At the DFT-PBEsol level, t-HfO₂:Mg (P42/nmc) with 3.12% Mg on the cation sublattice and 1.56% charge-compensating V_O on the O sublattice (clamped to the polar phase's (001) plane at -2% biaxial strain, in its own lowest orientation, one quasi-random Hf31MgO63 cell) (remark: not checked against measurements; the tetragonal cell is distorted, and is tetragonal only on average; the cell is held, and may deform if free) shows a mean optical permittivity of 5.09.
According to DFT (r2SCAN), monoclinic (P21/c) Hf0.5Zr0.5O2 with In on 3.12% of the cation sites and Ta on 3.12% of the cation sites (stress-free, one quasi-random Hf15Zr15InTaO64 cell) (remark: not checked against measurements) has a mean optical permittivity of 4.72.
At the hybrid DFT (HSE06) level, tetragonal ZrO₂:Ti (P42/nmc, Ti at 6.25% of cations) (stress-free, one quasi-random Zr30Ti2O64 cell) (remark: not checked against measurements; the cell is held, and may deform if free) shows a mean optical permittivity of 4.77.
According to r²SCAN+rVV10, polar orthorhombic (Pca21) HfO2 with Al on 12.5% of the cation sites and F on 6.25% of the anion sites (stress-free, one quasi-random Hf28Al4O60F4 cell) (remark: not checked against measurements; a more distorted form of the stress-free polar phase is lower) has a mean optical permittivity of 4.43.
At the DFT-PBEsol level, t-ZrO₂:Sr (P42/nmc) with 3.12% Sr on the cation sublattice and 1.56% charge-compensating V_O on the O sublattice (clamped to the polar phase's (001) plane at 0% biaxial strain, in its own lowest orientation, one quasi-random Zr31SrO63 cell) (remark: not checked against measurements; the tetragonal cell is distorted, and is tetragonal only on average) shows a mean optical permittivity of 5.41.
According to DFT (r2SCAN), manganese-doped HfO₂ in the polar Pca2_1 phase, Mn on 6.25% of cation sites with compensating V_O on 3.12% of O sites (stress-free, one quasi-random Hf30Mn2O62 cell) (remark: not checked against measurements) has a mean optical permittivity of 4.67.
At the DFT (r2SCAN) level, tetragonal HfO₂:Sn (P42/nmc, Sn at 6.25% of cations) (stress-free, one quasi-random Hf30Sn2O64 cell) (remark: not checked against measurements; the tetragonal cell is distorted, and is tetragonal only on average) shows a mean optical permittivity of 4.63.
At the DFT-PBEsol level, monoclinic HfO₂ (P21/c) containing W substituents at 12.5% of cation sites, with charge neutrality kept by cation vacancies at 6.25% of cation sites (stress-free, one quasi-random Hf26W4O64 cell) (remark: not checked against measurements) shows a mean optical permittivity of 5.12.